Computed values

Formula & Space group & Method & Computed band gap E_g [eV] \\
\hline
rhombohedral Rb2MnFe(CN)6 & R-3m & HSE06 & 4.91 \\